First-principles data

Compound	System	Method	Remark	Result
slab model of the monoclinic Hf0.5Zr0.5O2 (001) surface (P21/c, free-standing, 2 cation layers)	Hf and Zr in alternate planes, with 2 × (O replaced by 2 F) on each face per 27 Å² cell	HSE06 on r²SCAN+rVV10 geometries	not checked against measurements	surface energy per unit area (mean of both faces, relative to the crystal and free HF and H2O at 0 K) -0.98 J/m^2; ΔE vs. bulk m-phase (P21/c) and free HF and H2O at 0 K -817.1 meV per cation; bulk energy difference ΔE, parent phase minus monoclinic (P21/c) phase 0.1 meV per cation; reaction energy relative to the bare film per O replaced by 2 F, consuming HF and releasing H2O (negative if favorable) -2.286 eV; absolute electrostatic potential energy difference between the vacuum regions on either side of the slab 0.09 eV; ΔIP vs. bare film (bulk VBM reference, mean of both surfaces) 2.54 eV
a free-standing (100) film of 6 cation layers cut from monoclinic (P21/c) ZrO2	with 1 × (O added as a peroxide) on each face per 28 Å² cell	r²SCAN on r²SCAN+rVV10 geometries	not checked against measurements	surface energy per unit area (mean of both faces, relative to the crystal and free O2 at 0 K) 1.99 J/m^2; energy measured from the monoclinic (P21/c) bulk and a reservoir of free O2 at 0 K 573.1 meV per cation; ΔE per O added as peroxide (from bare film + O2, ΔE < 0 favourable) 0.446 eV; absolute electrostatic potential energy difference between the vacuum regions on either side of the slab 0.00 eV
a free-standing (100) film of 2 cation layers cut from antipolar orthorhombic (Pbca) HfO2	indexed on a 10.0 × 5.2 × 5.0 Å cell, bare	one-shot HSE06 on r²SCAN+rVV10 orbitals and geometries	not checked against measurements	surface energy per unit area (mean of both faces) 1.78 J/m^2; relative energy with the bulk monoclinic (P21/c) phase set to zero 1521.6 meV per cation; bulk energy difference ΔE, parent phase minus monoclinic (P21/c) phase 56.9 meV per cation